Simulation summary

Compound, Space group, System, Theory, Remark, Result
amorphous SiO2 surface bearing 4.1 OH groups per nm², -, "reaction [C11H19O2]* + HfCp(NMe2)3 → NMe2* + [C11H19O2]Hf(C5H5)(NMe2)2* (HfCp(NMe2)3 = (cyclopentadienyl)tris(dimethylamido)hafnium) at a full inhibitor layer of 2,2,6,6-tetramethyl-3,5-heptanedione (enol) (bound by Hthd + OH* → C11H19O2* + H2O; 1.4 per nm²), less one molecule per cell,, A = 1.45 nm² per cell", r2SCAN+rVV10, an unconfirmed saddle; one patch of a glass that a learned potential made; the slab has a lower form, reacting Hf-O distance at the transition state 2.42 Å; reacting N-Si distance at the transition state 1.92 Å; reacting Hf-N distance at the transition state 2.46 Å; reacting O-Si distance at the transition state 2.21 Å
Ru_3 on clean RuAl(110), -, without surface reaction, RPBE, the same calculation in r2SCAN+rVV10 missed its lab check, energy of the heaped or upright form less the flat-lying form 1.37 eV
inward diffusion of O at the Si-terminated CoSi2(111) surface, -, "the most weakly bound atom of an adsorbed layer of 4.0 O atoms/nm² (2 per cell), with the others left on the surface, from its most stable site up to 2.58 Å deep to that 2.58 to 5.16 Å deep", rev-vdW-DF2, not checked against measurements; the thin clean slab is slightly more stable with its upper planes slid, preexponential factor A at 300 °C 6e+12 s⁻¹
tetragonal (P42/nmc) ZrO2 with La on 18.8% of the cation sites and compensating vacancies on 4.69% of the O sites, -, "stress-free, one quasi-random Zr26La6O61 cell", HSE, "not checked against measurements; the tetragonal cell is distorted, and is tetragonal only on average; nearer to cubic than to tetragonal", tr(ε∞)/3 4.55
"loss of one H atom from adsorbed CH3CH2CH3 to the Al/Rh-terminated RhAl(110) surface, leaving CH3CH2CH2* and H*", -, -, rev-vdW-DF2, -, "C-H bond length in the transition state (breaking bond) 1.67 Å; imaginary frequency of the transition state (magnitude, rigid slab) 891 cm^-1; Q_ads^TS (Bader, net) -0.13 e; ZPVE correction to the forward barrier height -0.14 eV"
zinc-blende Si0.5Ge0.5, "F-43m, cubic", "Se dopant on a Si site, ordered alloy, ground-state structure in each charge state", r²SCAN, not checked against measurements, "relaxation volume in charge state 0 9.5 Å^3; rate of change of formation energy with (001) in-plane biaxial tensile strain at charge 0 -65 meV/%; slope of defect formation energy vs. axial tensile strain, uniaxial stress in the [110] direction, q = 0 -31 meV/%"
bare Mo(110), -, "reaction GaMe3 → C3H8Ga* + H* (by C-H scission; GaMe3 = trimethylgallium) at a full inhibitor layer of (dimethylamino)trimethylsilane (bound by SiMe3(NMe2) → SiC5H14N* + ½ H2; 2.0 per nm²), 1.54 nm² cell, gas at 10 Pa", transition-state theory on r2SCAN+rVV10, "not checked against measurements; from a constrained structure, not a true saddle; other bonds change too; the inhibitors move aside, over an unknown barrier; the top may be a constrained point on the way into the layer; with estimated vibrations", log10 of the pre-exponential factor for the reaction from the adsorbed state in s⁻¹ at 250 °C 12.1; log10 of the forward rate constant from the adsorbed state (s⁻¹) at 250 °C 5.7
"freestanding HfO2 membrane with (111) faces and 2 cation layers, derived from the polar oIII polymorph (Pca2_1)", -, "polar axis ∥ c, double-sided H2O adsorption at 4 per 45 Å² per face", LDA on r2SCAN+rVV10 geometries, the same calculation in r2SCAN+rVV10 missed its lab check; includes the effect of the field from its faces' net charge, "integral adsorption energy per H2O, starting from the uncovered film (negative for exothermic uptake) -1.552 eV"